Relaxed structures from a DFT study of the reaction N-Al(NH2)(OiPr)* + NH3 → N-Al(NH2)2* + iPrOH (co-reactant's ligand exchange; following N-H* + AlMe2(OiPr) → N-AlMe(OiPr)* + CH4 and then N-AlMe(OiPr)* + NH3 → N-Al(NH2)(OiPr)* + CH4; the grafted Al is bonded to one N and two NH2 of the surface) on β-Si3N4(0001) with 6.0 NH2 and 6.0 NH per nm²

They can include metastable forms, forms that only their symmetry keeps from distorting, and reference structures, such as a clean host or a free molecule. Many lattices were held, and may come from another functional. Learned potentials proposed many of the starting structures, and made any amorphous part.

A slab (1 Al, 3 C, 56 H, 71 N, 1 O and 45 Si atoms), relaxed in r2SCAN+rVV10 with the first 60 atoms held:
177
Lattice="13.1581 0 0 -6.5791 11.3953 0 0 0 27.5" pbc="T T F"
H 10.907 0.976 6
H 6.859 1.361 6
H 1.971 1.461 6
H 4.328 4.775 6
H 0.28 5.159 6
H 8.55 5.26 6
H -2.251 8.573 6
H 6.859 8.958 6
H 1.971 9.058 6
H 4.546 1.866 6.36
H -0.657 2.727 6.36
H 9.268 3.005 6.359
H -2.033 5.664 6.36
H 5.922 6.525 6.36
H 2.69 6.803 6.359
H 4.546 9.463 6.36
H -0.657 10.323 6.36
H -3.89 10.602 6.359
N 8.772 0 7.197
Si 10.487 0.212 7.197
Si 7.731 1.378 7.197
Si 1.52 2.207 7.197
N -0.203 2.392 7.197
N 4.609 2.426 7.197
N 8.752 2.779 7.197
N 2.193 3.798 7.197
Si 3.908 4.011 7.197
Si 1.152 5.177 7.197
Si 8.099 6.006 7.197
N -1.97 6.225 7.197
N 6.376 6.19 7.197
N 2.173 6.577 7.197
N -4.386 7.597 7.197
Si -2.672 7.809 7.197
Si 7.731 8.975 7.197
Si 1.52 9.804 7.197
N -0.203 9.989 7.197
N 4.609 10.023 7.197
N -4.406 10.375 7.197
N 4.386 0 8.649
N 10.985 1.02 8.649
N 1.97 1.372 8.649
N 6.782 1.406 8.649
Si 5.059 1.591 8.649
Si -1.152 2.42 8.649
Si 9.251 3.586 8.649
N -2.193 3.798 8.649
N 4.406 4.818 8.649
N 0.203 5.205 8.649
N 8.549 5.171 8.649
Si -1.52 5.39 8.649
Si 5.427 6.218 8.649
Si 2.672 7.384 8.649
N 4.386 7.597 8.649
N -2.173 8.617 8.649
N 1.97 8.969 8.649
N 6.782 9.003 8.649
Si 5.059 9.188 8.649
Si -1.152 10.017 8.649
Si -3.908 11.183 8.649
N 8.772 0.003 10.12
Si 10.494 0.203 10.096
Si 7.74 1.392 10.097
Si 1.508 2.207 10.102
N -0.215 2.399 10.09
N 4.61 2.405 10.091
N 8.756 2.798 10.094
N 2.192 3.798 10.123
Si 3.912 3.997 10.102
Si 1.16 5.187 10.103
Si 8.088 6.012 10.099
N -1.958 6.213 10.097
N 6.362 6.195 10.096
N 2.183 6.591 10.099
N -4.385 7.602 10.13
Si -2.663 7.797 10.103
Si 7.732 8.987 10.098
Si 1.51 9.809 10.094
N -0.217 9.981 10.099
N 4.61 10.009 10.1
N -4.404 10.389 10.099
N 10.989 1.017 11.533
N 6.788 1.408 11.543
Si 5.068 1.559 11.54
N 1.977 8.982 11.545
N 6.777 9.003 11.542
N 1.959 1.376 11.556
Si -1.158 2.414 11.551
Si 9.248 3.612 11.552
N -2.189 3.806 11.65
N 4.41 4.798 11.552
N 0.225 5.232 11.563
N 8.544 5.19 11.551
Si -1.497 5.393 11.563
Si 5.412 6.208 11.552
Si 2.675 7.401 11.555
N -2.165 8.593 11.562
Si 5.054 9.216 11.591
Si -1.151 9.989 11.568
Si -3.926 11.191 11.57
N 4.387 7.603 11.663
N -2.198 11.366 11.659
N -0.141 2.43 12.927
N 4.562 2.408 12.918
N 8.727 2.76 12.936
N 6.431 6.231 12.922
N -2.012 6.256 12.949
Si 10.504 0.228 12.998
Si 7.719 1.384 13.001
Si 1.553 2.22 13.019
Si 3.928 3.983 13.019
Si 1.163 5.166 13.023
Si 8.117 6.004 13.018
N 2.176 6.549 12.959
Si -2.684 7.826 13.025
Si 7.705 8.938 12.984
Si 1.584 9.845 12.985
N -0.125 9.991 12.953
N 4.573 10.05 12.996
N -4.466 10.329 12.958
N 8.787 0.037 13.145
N 2.215 3.813 13.151
N 8.767 7.596 13.175
H 4.136 1.781 13.601
H 9.517 2.657 13.582
H -0.47 3.125 13.6
H -2.424 5.619 13.632
H -0.454 10.696 13.617
H 2.877 6.626 13.696
H -3.728 10.306 13.664
H 5.937 6.522 13.76
N 10.866 1.272 14.336
N 6.728 1.271 14.415
N 2.128 1.432 14.439
N 0.162 5.078 14.429
N 8.653 5.188 14.438
N -2.27 8.748 14.424
N 6.663 8.94 14.444
N 2.226 9.065 14.435
H 11.83 1.516 14.518
H 5.571 4.472 14.503
N 4.562 4.589 14.491
H 6.014 1.972 14.562
H 8.395 4.219 14.565
H -0.504 5.825 14.571
H 1.893 8.114 14.567
H -1.298 8.978 14.57
Al 4.574 9.112 14.618
H 1.784 0.53 14.74
H 4.387 5.564 14.73
H 6.913 8.128 15.006
H 6.98 9.734 15.019
H 10.357 1.053 15.18
H 2.298 2.052 15.219
O 4.381 7.415 15.169
H 1.96 9.616 15.247
H 7.236 1.077 15.269
H 0.668 4.864 15.279
H 8.619 5.714 15.3
H -2.728 8.463 15.279
H 4.882 11.127 15.978
N 4.657 10.156 16.15
H 3.087 5.276 16.331
H 2.045 6.713 16.3
C 4.15 7.161 16.556
H 5.657 5.611 16.71
C 2.93 6.268 16.763
H 3.924 10.152 16.85
N -5.519 10.649 16.781
H 6.663 10.386 16.956
H 1.181 0.206 17.113
H 6.245 7.252 17.078
H 3.952 8.108 17.074
C 5.402 6.562 17.188
H -4.927 10.063 17.36
H 2.726 6.152 17.832
H 5.254 6.38 18.257

A slab (1 Al, 3 C, 56 H, 71 N, 1 O and 45 Si atoms), relaxed in r2SCAN+rVV10 with the first 60 atoms held:
177
Lattice="13.1581 0 0 -6.5791 11.3953 0 0 0 27.5" pbc="T T F"
H 10.907 0.976 6
H 6.859 1.361 6
H 1.971 1.461 6
H 4.328 4.775 6
H 0.28 5.159 6
H 8.55 5.26 6
H -2.251 8.573 6
H 6.859 8.958 6
H 1.971 9.058 6
H 4.546 1.866 6.36
H -0.657 2.727 6.36
H 9.268 3.005 6.359
H -2.033 5.664 6.36
H 5.922 6.525 6.36
H 2.69 6.803 6.359
H 4.546 9.463 6.36
H -0.657 10.323 6.36
H -3.89 10.602 6.359
N 8.772 0 7.197
Si 10.487 0.212 7.197
Si 7.731 1.378 7.197
Si 1.52 2.207 7.197
N -0.203 2.392 7.197
N 4.609 2.426 7.197
N 8.752 2.779 7.197
N 2.193 3.798 7.197
Si 3.908 4.011 7.197
Si 1.152 5.177 7.197
Si 8.099 6.006 7.197
N -1.97 6.225 7.197
N 6.376 6.19 7.197
N 2.173 6.577 7.197
N -4.386 7.597 7.197
Si -2.672 7.809 7.197
Si 7.731 8.975 7.197
Si 1.52 9.804 7.197
N -0.203 9.989 7.197
N 4.609 10.023 7.197
N -4.406 10.375 7.197
N 4.386 0 8.649
N 10.985 1.02 8.649
N 1.97 1.372 8.649
N 6.782 1.406 8.649
Si 5.059 1.591 8.649
Si -1.152 2.42 8.649
Si 9.251 3.586 8.649
N -2.193 3.798 8.649
N 4.406 4.818 8.649
N 0.203 5.205 8.649
N 8.549 5.171 8.649
Si -1.52 5.39 8.649
Si 5.427 6.218 8.649
Si 2.672 7.384 8.649
N 4.386 7.597 8.649
N -2.173 8.617 8.649
N 1.97 8.969 8.649
N 6.782 9.003 8.649
Si 5.059 9.188 8.649
Si -1.152 10.017 8.649
Si -3.908 11.183 8.649
Si 10.504 0.195 10.107
Si 7.745 1.378 10.091
Si 1.503 2.207 10.101
N -0.221 2.39 10.097
N 4.616 2.419 10.09
N 8.758 2.787 10.086
N 2.195 3.794 10.122
Si 3.913 4.005 10.1
Si 1.168 5.189 10.098
Si 8.086 6.011 10.093
N -1.962 6.204 10.099
N 6.363 6.2 10.096
N 2.191 6.591 10.103
N -4.387 7.601 10.121
Si -2.665 7.791 10.094
Si 7.729 8.985 10.098
Si 1.515 9.807 10.105
N -0.212 9.992 10.079
N 4.635 10.007 10.137
N -4.406 10.387 10.095
N 2.204 11.393 10.111
N 6.795 1.39 11.533
Si 5.085 1.584 11.535
Si 9.24 3.593 11.54
N 4.403 4.82 11.545
N 8.55 5.177 11.536
N -2.154 8.596 11.538
Si -1.167 10.015 11.523
Si -3.914 11.201 11.547
N 4.376 0.004 11.626
N 10.982 1.001 11.561
N 1.939 1.366 11.558
Si -1.161 2.393 11.562
N 0.231 5.209 11.553
Si -1.487 5.368 11.552
Si 5.412 6.229 11.553
Si 2.68 7.42 11.56
N 1.958 8.983 11.561
N 6.807 9.009 11.575
N 10.964 3.787 11.662
N 4.395 7.623 11.669
Si 5.075 9.231 11.667
N -0.147 2.429 12.95
N 4.603 2.466 12.91
N 8.679 2.744 12.913
N -1.951 6.233 12.949
N 6.451 6.244 12.918
N 2.179 6.538 12.939
N -0.185 10.03 12.891
Si 10.479 0.201 13.035
Si 7.719 1.327 12.997
Si 1.555 2.218 13.019
Si 3.909 4.022 13.012
Si 1.165 5.173 13.017
Si 8.139 5.993 12.995
Si -2.612 7.801 12.998
Si 7.812 8.915 12.955
Si 1.497 9.789 13.042
N -4.362 10.309 12.956
N 2.203 3.809 13.144
N -4.311 7.559 13.118
N 4.682 10.076 13.123
N 2.195 11.366 13.133
H -3.537 10.159 13.546
H 9.405 2.768 13.62
H -0.416 3.197 13.572
H -2.378 5.608 13.633
H -0.546 10.648 13.614
H 4.351 1.843 13.668
H 5.949 6.566 13.744
H 2.749 6.777 13.745
H 11.432 2.015 14.323
H 2.402 0.457 14.393
N 10.798 1.235 14.409
N 6.762 1.253 14.433
N 0.186 5.076 14.44
N 8.666 5.174 14.426
N -2.21 8.716 14.416
N 2.068 1.407 14.459
H 5.513 4.621 14.506
N 4.499 4.668 14.491
N 6.961 8.864 14.522
N 1.719 9.027 14.537
H 8.285 4.252 14.596
H -0.461 5.832 14.617
H -1.228 8.926 14.561
H 6.199 2.037 14.726
H 4.258 5.621 14.749
H 1.499 8.053 14.66
H 6.919 7.897 14.83
Al 5.091 9.519 14.909
H 10.007 1.425 15.007
H 2.608 1.965 15.108
H 2.473 9.368 15.139
H 0.517 0.203 15.234
H 7.174 0.757 15.213
H 7.589 9.333 15.169
H 0.704 4.825 15.274
H 8.651 5.734 15.269
O 4.761 7.745 15.332
H -2.619 8.338 15.263
H 12.093 0.492 15.466
N 6.25 11.186 15.642
N 3.872 10.146 16.173
H 5.866 5.496 16.468
H 3.748 11.106 16.458
H 3.274 5.768 16.551
H 6.373 11.119 16.647
C 4.751 7.357 16.697
H 6.877 6.919 16.81
H 2.589 7.385 16.816
H 3.398 9.561 16.845
C 5.92 6.431 17.031
C 3.416 6.718 17.076
H 4.873 8.249 17.335
H 5.922 6.181 18.098
H 3.369 6.516 18.152

A slab (1 Al, 3 C, 56 H, 71 N, 1 O and 45 Si atoms), relaxed in r2SCAN+rVV10 with the first 60 atoms held:
177
Lattice="13.1581 0 0 -6.5791 11.3953 0 0 0 27.5" pbc="T T F"
H 10.907 0.976 6
H 6.859 1.361 6
H 1.971 1.461 6
H 4.328 4.775 6
H 0.28 5.159 6
H 8.55 5.26 6
H -2.251 8.573 6
H 6.859 8.958 6
H 1.971 9.058 6
H 4.546 1.866 6.36
H -0.657 2.727 6.36
H 9.268 3.005 6.359
H -2.033 5.664 6.36
H 5.922 6.525 6.36
H 2.69 6.803 6.359
H 4.546 9.463 6.36
H -0.657 10.323 6.36
H -3.89 10.602 6.359
N 8.772 0 7.197
Si 10.487 0.212 7.197
Si 7.731 1.378 7.197
Si 1.52 2.207 7.197
N -0.203 2.392 7.197
N 4.609 2.426 7.197
N 8.752 2.779 7.197
N 2.193 3.798 7.197
Si 3.908 4.011 7.197
Si 1.152 5.177 7.197
Si 8.099 6.006 7.197
N -1.97 6.225 7.197
N 6.376 6.19 7.197
N 2.173 6.577 7.197
N -4.386 7.597 7.197
Si -2.672 7.809 7.197
Si 7.731 8.975 7.197
Si 1.52 9.804 7.197
N -0.203 9.989 7.197
N 4.609 10.023 7.197
N -4.406 10.375 7.197
N 4.386 0 8.649
N 10.985 1.02 8.649
N 1.97 1.372 8.649
N 6.782 1.406 8.649
Si 5.059 1.591 8.649
Si -1.152 2.42 8.649
Si 9.251 3.586 8.649
N -2.193 3.798 8.649
N 4.406 4.818 8.649
N 0.203 5.205 8.649
N 8.549 5.171 8.649
Si -1.52 5.39 8.649
Si 5.427 6.218 8.649
Si 2.672 7.384 8.649
N 4.386 7.597 8.649
N -2.173 8.617 8.649
N 1.97 8.969 8.649
N 6.782 9.003 8.649
Si 5.059 9.188 8.649
Si -1.152 10.017 8.649
Si -3.908 11.183 8.649
N 8.773 -0.001 10.123
Si 10.497 0.195 10.101
Si 7.738 1.384 10.097
Si 1.504 2.205 10.101
N -0.217 2.386 10.088
N 4.617 2.419 10.099
N 8.757 2.786 10.085
N 2.195 3.792 10.128
Si 3.912 4.008 10.105
Si 1.162 5.184 10.098
Si 8.095 6.006 10.094
N -1.957 6.213 10.094
N 6.37 6.197 10.095
N 2.193 6.581 10.097
N -4.384 7.601 10.121
Si -2.663 7.795 10.095
Si 7.73 8.983 10.092
Si 1.514 9.804 10.105
N -0.216 9.995 10.09
N 4.622 10.008 10.128
N -4.401 10.386 10.099
N 10.986 1.001 11.545
Si -1.167 2.401 11.544
Si 9.253 3.587 11.543
N 0.218 5.192 11.544
N 8.587 5.175 11.525
Si -1.494 5.37 11.546
N -2.158 8.605 11.544
N 6.791 9.001 11.55
Si -1.165 10.02 11.542
N 1.937 1.363 11.563
N 6.79 1.409 11.55
Si 5.076 1.6 11.56
N 10.968 3.789 11.636
N 4.396 4.828 11.556
Si 5.425 6.231 11.555
Si 2.689 7.397 11.556
N 4.4 7.619 11.635
N 1.963 8.974 11.559
Si -3.92 11.195 11.561
N 4.375 0.011 11.66
Si 5.058 9.225 11.652
N -0.155 2.454 12.919
N 4.572 2.481 12.95
N 8.744 2.725 12.926
N -1.973 6.236 12.942
N 6.446 6.173 12.93
N 2.208 6.504 12.927
Si 7.769 8.918 12.945
N -0.177 10.034 12.925
Si 10.496 0.214 13.022
Si 7.739 1.347 13.002
Si 1.527 2.22 13.011
Si 3.88 4.053 13.016
Si 1.155 5.177 13.008
Si 8.139 5.977 12.988
Si -2.647 7.798 12.99
Si 1.515 9.795 13.023
N -4.394 10.307 12.972
N 2.184 3.799 13.147
N -4.347 7.564 13.107
N 4.623 10.051 13.109
N 2.203 11.373 13.156
H 4.198 1.831 13.635
H 9.531 2.616 13.58
H -0.465 3.186 13.562
H -2.42 5.609 13.614
H -3.575 10.138 13.566
H -0.485 10.747 13.589
H 5.941 5.684 13.689
H 2.244 7.128 13.741
H 6.333 7.779 14.154
N 10.882 1.292 14.322
H 11.833 1.638 14.306
N 6.715 8.723 14.342
H 2.242 0.411 14.399
N 6.736 1.271 14.416
N 4.504 4.846 14.427
N 0.18 5.122 14.431
N 8.684 5.167 14.409
N -2.259 8.727 14.403
N 1.769 8.844 14.431
N 1.952 1.377 14.466
H 8.426 4.194 14.512
H -1.299 9.039 14.488
H 6.134 2.069 14.571
H -0.517 5.842 14.561
H 4.098 5.727 14.727
H 0.953 8.41 14.838
Al 4.996 9.607 14.945
H 2.448 9.133 15.128
H 10.628 0.945 15.242
H 2.451 1.895 15.174
H 4.704 4.261 15.227
H 7.292 8.557 15.165
H 0.291 0.159 15.282
H 7.248 1.036 15.258
H 0.685 4.918 15.283
H 8.551 5.681 15.271
H -2.594 8.322 15.269
H 2.82 10.938 15.6
O 4.773 8.019 15.764
N 6.321 10.925 15.882
N 3.648 10.508 15.997
H 12.269 0.096 16.445
H 6.985 10.485 16.514
H 3.045 6.149 16.616
H 3.328 10.009 16.821
H 2.325 7.74 16.892
H 5.598 5.843 17.026
C 4.486 7.693 17.09
C 3.106 7.055 17.23
C 5.57 6.759 17.627
H 6.553 7.235 17.553
H 4.493 8.599 17.732
H 2.897 6.78 18.269
H 5.396 6.489 18.673

A slab (1 Al, 3 C, 56 H, 71 N, 1 O and 45 Si atoms), relaxed in r2SCAN+rVV10 with the first 60 atoms held:
177
Lattice="13.1581 0 0 -6.5791 11.3953 0 0 0 27.5" pbc="T T F"
H 10.907 0.976 6
H 6.859 1.361 6
H 1.971 1.461 6
H 4.328 4.775 6
H 0.28 5.159 6
H 8.55 5.26 6
H -2.251 8.573 6
H 6.859 8.958 6
H 1.971 9.058 6
H 4.546 1.866 6.36
H -0.657 2.727 6.36
H 9.268 3.005 6.359
H -2.033 5.664 6.36
H 5.922 6.525 6.36
H 2.69 6.803 6.359
H 4.546 9.463 6.36
H -0.657 10.323 6.36
H -3.89 10.602 6.359
N 8.772 0 7.197
Si 10.487 0.212 7.197
Si 7.731 1.378 7.197
Si 1.52 2.207 7.197
N -0.203 2.392 7.197
N 4.609 2.426 7.197
N 8.752 2.779 7.197
N 2.193 3.798 7.197
Si 3.908 4.011 7.197
Si 1.152 5.177 7.197
Si 8.099 6.006 7.197
N -1.97 6.225 7.197
N 6.376 6.19 7.197
N 2.173 6.577 7.197
N -4.386 7.597 7.197
Si -2.672 7.809 7.197
Si 7.731 8.975 7.197
Si 1.52 9.804 7.197
N -0.203 9.989 7.197
N 4.609 10.023 7.197
N -4.406 10.375 7.197
N 4.386 0 8.649
N 10.985 1.02 8.649
N 1.97 1.372 8.649
N 6.782 1.406 8.649
Si 5.059 1.591 8.649
Si -1.152 2.42 8.649
Si 9.251 3.586 8.649
N -2.193 3.798 8.649
N 4.406 4.818 8.649
N 0.203 5.205 8.649
N 8.549 5.171 8.649
Si -1.52 5.39 8.649
Si 5.427 6.218 8.649
Si 2.672 7.384 8.649
N 4.386 7.597 8.649
N -2.173 8.617 8.649
N 1.97 8.969 8.649
N 6.782 9.003 8.649
Si 5.059 9.188 8.649
Si -1.152 10.017 8.649
Si -3.908 11.183 8.649
Si 10.489 0.202 10.089
Si 7.737 1.384 10.097
Si 1.504 2.205 10.099
N -0.22 2.387 10.099
N 4.617 2.417 10.1
N 8.758 2.787 10.094
N 2.192 3.792 10.119
Si 3.908 4.006 10.101
Si 1.157 5.183 10.097
Si 8.096 6.007 10.094
N -1.958 6.214 10.093
N 6.369 6.189 10.095
N 2.183 6.583 10.098
N -4.381 7.596 10.105
Si -2.664 7.798 10.1
Si 7.739 8.976 10.09
Si 1.509 9.801 10.109
N -0.22 9.992 10.1
N 4.622 10.018 10.108
N -4.403 10.387 10.1
N 2.191 11.393 10.12
N 10.947 1.046 11.532
Si 9.254 3.601 11.545
N 0.208 5.181 11.54
N 8.582 5.183 11.532
N -2.176 8.605 11.549
N 6.794 8.97 11.535
N 1.938 1.365 11.558
N 6.79 1.408 11.551
Si 5.073 1.597 11.563
Si -1.166 2.414 11.557
N 4.38 4.832 11.551
Si -1.502 5.392 11.554
Si 5.42 6.224 11.551
Si 2.684 7.395 11.558
N 4.394 7.611 11.617
N 1.973 8.979 11.568
Si 5.075 9.203 11.596
Si -1.172 10.005 11.56
Si -3.929 11.185 11.571
N 4.371 0.007 11.68
N -2.188 3.803 11.665
Si 10.453 0.172 12.936
N 8.723 2.73 12.926
N 6.43 6.165 12.93
N -1.97 6.271 12.943
N 2.183 6.525 12.943
N -0.175 9.997 12.945
Si 7.724 1.345 13.006
Si 1.536 2.217 13.007
N -0.179 2.39 12.975
N 4.589 2.495 12.951
Si 3.866 4.051 13.004
Si 1.14 5.188 13.003
Si 8.124 5.99 12.996
Si -2.669 7.829 13.029
Si 7.729 8.907 12.971
Si 1.514 9.782 13.04
N 4.688 10.095 12.99
N -4.454 10.319 12.973
N 2.165 3.808 13.118
N 8.786 7.57 13.097
N 2.188 11.376 13.13
H 4.174 1.848 13.617
H -0.455 3.162 13.592
H -2.348 5.641 13.65
H -3.661 10.181 13.609
H -0.52 10.668 13.631
H 9.322 2.923 13.72
H 5.895 5.768 13.714
H 2.127 7.197 13.726
H 6.249 7.899 14.329
N 6.755 1.264 14.43
N 2.112 1.449 14.44
H 11.797 1.456 14.401
N 4.429 4.857 14.445
N 0.162 5.107 14.427
N 8.652 5.19 14.439
N -2.337 8.705 14.447
N 6.696 8.816 14.411
H 2.328 0.466 14.507
N 11.046 0.771 14.497
N 1.864 8.889 14.464
H 6.097 2.003 14.623
H -0.485 5.866 14.594
H 8.162 4.347 14.709
H -1.422 9.045 14.685
H 3.806 5.564 14.817
Al 5.368 10.205 14.753
H 1.066 8.656 15.04
H 2.696 9.103 15.037
H 10.342 1.108 15.143
H 2.558 2.013 15.146
H 4.764 4.259 15.188
H 8.721 5.827 15.225
H -3.052 8.823 15.179
H 7.4 8.788 15.22
H 7.19 0.892 15.262
H 0.682 4.877 15.265
H 0.598 0.594 15.422
N -6.427 11.164 15.837
N 4.265 9.502 16.05
H -5.624 10.479 16.081
O -4.563 9.311 16.202
H 4.516 8.621 16.483
H 12.867 0.064 16.702
H 3.875 10.084 16.781
H 7.915 6.92 17.215
H -2.777 7.651 17.347
C -4.509 8.928 17.539
H 6.644 8.102 17.578
H -2.394 9.337 17.73
C 7.664 7.792 17.831
C -3.092 8.52 17.937
H -4.798 9.779 18.199
H 7.68 7.487 18.883
H -3.022 8.263 19

A slab (1 Al, 3 C, 56 H, 71 N, 1 O and 45 Si atoms), relaxed in r2SCAN+rVV10 with the first 60 atoms held:
177
Lattice="13.1581 0 0 -6.5791 11.3953 0 0 0 27.5" pbc="T T F"
H 10.907 0.976 6
H 6.859 1.361 6
H 1.971 1.461 6
H 4.328 4.775 6
H 0.28 5.159 6
H 8.55 5.26 6
H -2.251 8.573 6
H 6.859 8.958 6
H 1.971 9.058 6
H 4.546 1.866 6.36
H -0.657 2.727 6.36
H 9.268 3.005 6.359
H -2.033 5.664 6.36
H 5.922 6.525 6.36
H 2.69 6.803 6.359
H 4.546 9.463 6.36
H -0.657 10.323 6.36
H -3.89 10.602 6.359
N 8.772 0 7.197
Si 10.487 0.212 7.197
Si 7.731 1.378 7.197
Si 1.52 2.207 7.197
N -0.203 2.392 7.197
N 4.609 2.426 7.197
N 8.752 2.779 7.197
N 2.193 3.798 7.197
Si 3.908 4.011 7.197
Si 1.152 5.177 7.197
Si 8.099 6.006 7.197
N -1.97 6.225 7.197
N 6.376 6.19 7.197
N 2.173 6.577 7.197
N -4.386 7.597 7.197
Si -2.672 7.809 7.197
Si 7.731 8.975 7.197
Si 1.52 9.804 7.197
N -0.203 9.989 7.197
N 4.609 10.023 7.197
N -4.406 10.375 7.197
N 4.386 0 8.649
N 10.985 1.02 8.649
N 1.97 1.372 8.649
N 6.782 1.406 8.649
Si 5.059 1.591 8.649
Si -1.152 2.42 8.649
Si 9.251 3.586 8.649
N -2.193 3.798 8.649
N 4.406 4.818 8.649
N 0.203 5.205 8.649
N 8.549 5.171 8.649
Si -1.52 5.39 8.649
Si 5.427 6.218 8.649
Si 2.672 7.384 8.649
N 4.386 7.597 8.649
N -2.173 8.617 8.649
N 1.97 8.969 8.649
N 6.782 9.003 8.649
Si 5.059 9.188 8.649
Si -1.152 10.017 8.649
Si -3.908 11.183 8.649
Si 10.489 0.202 10.088
Si 7.736 1.384 10.097
Si 1.505 2.205 10.099
N -0.22 2.387 10.099
N 4.616 2.417 10.1
N 8.758 2.787 10.093
N 2.192 3.792 10.119
Si 3.909 4.006 10.101
Si 1.158 5.183 10.096
Si 8.096 6.007 10.095
N -1.958 6.214 10.093
N 6.369 6.19 10.095
N 2.184 6.583 10.098
N -4.381 7.597 10.107
Si -2.663 7.798 10.101
Si 7.739 8.976 10.091
Si 1.508 9.8 10.11
N -0.221 9.992 10.101
N 4.623 10.018 10.108
N -4.403 10.387 10.1
N 2.191 11.392 10.119
N 10.946 1.047 11.53
Si 9.254 3.601 11.544
N 0.209 5.18 11.54
N 8.582 5.183 11.532
N 6.794 8.97 11.537
N 1.938 1.365 11.558
N 6.789 1.408 11.551
Si 5.072 1.597 11.564
Si -1.165 2.414 11.557
N 4.38 4.833 11.551
Si -1.502 5.39 11.552
Si 5.42 6.226 11.551
Si 2.683 7.394 11.559
N 4.393 7.613 11.617
N -2.175 8.603 11.552
N 1.972 8.978 11.568
Si 5.076 9.204 11.597
Si -1.173 10.004 11.561
Si -3.929 11.185 11.571
N 4.371 0.007 11.68
N -2.188 3.802 11.663
Si 10.451 0.174 12.934
N 8.724 2.729 12.924
N 6.431 6.169 12.93
N -1.972 6.266 12.94
N 2.183 6.523 12.942
N -0.175 10.002 12.946
Si 7.724 1.346 13.005
Si 1.536 2.215 13.007
N -0.178 2.389 12.975
N 4.589 2.496 12.952
Si 3.867 4.052 13.004
Si 1.139 5.186 13.003
Si 8.125 5.988 12.998
Si -2.666 7.825 13.034
Si 7.73 8.906 12.972
Si 1.514 9.782 13.04
N 4.688 10.099 12.99
N -4.455 10.319 12.972
N 2.166 3.807 13.119
N 8.787 7.569 13.105
N 2.186 11.376 13.127
H 4.169 1.851 13.618
H -0.454 3.161 13.592
H -3.672 10.199 13.62
H -0.51 10.689 13.621
H 9.317 2.929 13.721
H -2.343 5.637 13.65
H 5.896 5.766 13.712
H 2.122 7.196 13.724
H 6.255 7.904 14.346
N 6.758 1.263 14.431
N 2.12 1.452 14.438
H 11.785 1.463 14.401
N 4.43 4.861 14.443
N 0.161 5.107 14.427
N 8.645 5.178 14.437
N 6.697 8.826 14.415
H 2.309 0.467 14.538
N 11.035 0.777 14.495
N -2.31 8.667 14.464
N 1.861 8.888 14.463
H 6.098 2 14.625
H -0.484 5.868 14.594
H -1.411 9.077 14.646
H 8.15 4.337 14.7
H 3.811 5.576 14.805
Al 5.364 10.213 14.752
H 1.065 8.658 15.041
H 2.701 9.082 15.031
H 10.327 1.114 15.137
H 2.531 2.023 15.16
H 4.745 4.26 15.193
H 8.72 5.806 15.23
H 7.414 8.818 15.211
H -3.044 8.882 15.156
H 7.189 0.885 15.262
H 0.681 4.876 15.264
H 0.559 0.632 15.422
N -6.443 11.19 15.833
O -4.522 9.408 16.138
N 4.274 9.499 16.054
H -5.614 10.532 16.071
H 4.58 8.66 16.534
H 12.843 0.071 16.699
H 3.834 10.088 16.75
H -3.466 7.073 16.893
H 7.921 7.008 17.057
C -4.366 8.954 17.443
C 8.839 7.424 17.486
H -2.224 9.218 17.518
H -3.146 10.637 18.037
H -5.231 9.27 18.072
C -3.107 9.545 18.078
H 8.945 7.04 18.507
H -2.988 9.238 19.123
